Simulation summary

Ga₂AsSb in P3m1, #156 was studied in DFT-PBE, where its formation energy equals -0.21 eV/atom.

B2 MgLi was studied in DFT-PBEsol, where its density of electronic states g(E) within roughly 0.4 eV on either side of the Fermi level equals 0.415 states/eV per atom, its polycrystalline shear modulus in the Voigt-Reuss-Hill approximation equals 17.32 GPa, its VRH Young's modulus equals 42.68 GPa, its Poisson's ratio (Voigt–Reuss–Hill average) equals 0.232, its longitudinal acoustic velocity (polycrystalline average) equals 6.178 km s⁻¹ and its aggregate shear-wave velocity VS equals 3.648 km s⁻¹.

A neutral Nb vacancy (site 2 of 2) in Nb2WVO8 in Cmm2 (24-atom cell, from the pure elements) was studied in DFT (r2SCAN) (remark: not the ground state; doubtful: it includes the strain energy of another functional's geometry), where its defect formation enthalpy ΔHf equals 4.23 eV.

Within DFT-PBEsol, the intermetallic NiMn(101̄0) surface in R3̄m, #166 (film 7.7 angstroms in thickness) (remark: doubtful) is found to have a workfunction of 4.72 eV.

Within DFT-PBE, the (100) surface of Ti3MoN2 in Imm2 (6.3 Å film) is found to have a surface energy per unit area of 1.86 J m-2.

A neutral Mg-on-Au antisite in B2 MgAu in Pm-3m (32-atom cell) was studied in DFT-PBE, where its density of electronic states g(E) within roughly 0.4 eV on either side of the Fermi level equals 0.295 states/eV per atom.

Within DFT (LDA), the gallium antimonide(100) surface in I4̄m2, #119 (film 10.9 angstroms in thickness) is found to have a density of electronic states g(E) within roughly 0.2 eV on either side of the Fermi level of 0.435 states/eV per atom.

Within DFT (LDA), a Mo dopant on a vanadium site in SbVS₄ in P6̄m2, #187 (1 out of 4) (remark: doubtful: it includes the strain energy of another functional's geometry) is found to have a substitution energy of 0.07 eV.

Within RPBE, Ni₄Ti₄SiGe₃ in Pm, #6 is found to have a density of electronic states g(E) within roughly 0.4 eV on either side of the Fermi level of 0.568 states/eV per atom.

Within DFT-PBE, the rock-salt indium(III) phosphide(001) surface in Fm3̄m, #225 (film 11.1 angstroms in thickness) is found to have a density of electronic states g(E) within roughly 0.2 eV on either side of the Fermi level of 0.515 states/eV per atom.

Within DFT (LDA), the (11-20) surface of NbSiC2 in P63mc (4.8 Å film) (remark: doubtful: it includes the strain energy of another functional's geometry) is found to have a surface energy per unit area of 2.10 J m-2.

Within DFT-PBE, a (001) film of sodium thiophosphate (~14 Å thick, indexed on the ordered crystal's axes) is found to have a conduction band minimum below the vacuum level of 3.36 eV.